At the DFT (PBEsol) level, Hf2ZrTiSi8 (C222, no. 21) shows an electronic density of states near the Fermi level (within about 0.4 eV) of 0.341 states/eV per atom.
At the r2SCAN meta-GGA level, a neutral Ti vacancy defect (next to 1 Al, 8 Ru and 5 Ti) in Ti2Ru3Ni2Al3 (P4mm, no. 99) (40-atom supercell, referenced to the pure elements) shows a formation energy of 4.45 eV.
At the HSE06 hybrid DFT level, the (100) surface of strontium trisulfide (SrS3) (Aea2, no. 41) (10.1 Å thin film) shows a calculated min. direct gap of 2.093 eV.
According to DFT-LDA, Bi substituting for Hg in Ag2HgSnSe2Te2 (Fmm2) (1 in 4) (remark: doubtful: it includes the strain energy of another functional's geometry) has a ΔE_sub of 0.59 eV.
According to DFT (PBEsol), the (010) surface of BaWN3 (C2/m) (3.9 Å film) has a calculated min. direct gap of 0.777 eV.
At the DFT (PBEsol) level, a Hg atom occupying a Zn lattice site in VNi2Zn (P4/mmm, no. 123) (1 out of 8) shows an electronic density of states near the Fermi level (within about 0.4 eV) of 0.727 states/eV per atom.
According to r2SCAN meta-GGA, BeCu2Cl4 (I-42m, no. 121) has a calculated maximum bandgap in the neighbourhood of the Fermi energy of 2.586 eV and a calculated energy gap between occupied and unoccupied states of 2.586 eV.
At the HSE12 level, the (100) surface of ScRhAu2 (I4/mmm) (3.9 Å film) (remark: doubtful: it includes the strain energy of another functional's geometry) shows a surface energy γ of 1.50 J m-2.
According to HISS, a two-dimensional crystal of TaPt2S2Se4 (Cm, no. 8) (2-layer slab) (remark: doubtful) has an electron work function of 4.87 eV.
At the HSE06 hybrid DFT level, In substituting for Zn (6-fold site) in Ti3Zn3N (Fd-3m) (1 in 12) shows a ΔE_sub of 0.48 eV.
At the DFT (PBEsol) level, HoIn3 (Pm-3m, no. 221) shows a lattice parameter along the a axis of 4.560 Å. As measured, it has a = 4.57 Å (ordered Cu3Au type).
According to AM05, an In atom occupying a Sn lattice site in URuSn (P31m, no. 157) (1 out of 9) (remark: doubtful: it includes the strain energy of another functional's geometry) has a ΔE_sub of 0.66 eV.
According to PET-OMat-S (machine-learned potential), the (110) surface of ordered Hf0.8Zr0.2C (I4/m, no. 87) (15.5 Å thin film) has a surface energy γ of 2.55 J m-2.
According to N12, the (110) surface of Pt2ZnSi2 (C2/m, no. 12) (12.4 Å thin film) (remark: doubtful: it includes the strain energy of another functional's geometry) has a surface energy γ of 1.47 J m-2.
According to DFT (PBEsol), neutral Ca on the Mg site (14-fold site) in CaMg6Cu6 (P6/mmm, no. 191) (cell size N_atoms = 39) has an electronic density of states near the Fermi level (within about 0.4 eV) of 0.431 states/eV per atom.
According to HISS, a two-dimensional crystal of mercuric selenide (HgSe) (Pnma, no. 62) (1L nanosheet) has a calculated min. direct gap of 2.040 eV and a directionally averaged hole effective mass (harmonic mean) of 0.301 mₑ. As measured, bulk HgSe (F-43m) has a band gap of 0.0 eV (zero-gap material).